1. the reaction CH3N* → CH3* + N* on Mo(321): optB88-vdW//rev-vdW-DF2 (remark: the same calculation in rev-vdW-DF2 missed its lab check) ETS − EIS, with the adsorbed reactant as initial state 1.50 eV